Simulation summary

Calculations on an unsupported (111) film with a thickness of 0.71 nm, made of Ag [Fm3̄m] (3 atomic layers, with 6.9 F atoms/nm² adsorbed in an ordered layer on the top face) with DFT-r2SCAN (remark: not checked against measurements) yield an adsorption energy per F atom (against ½ F2, negative if bound, without zero-point energy) of -2.68 eV.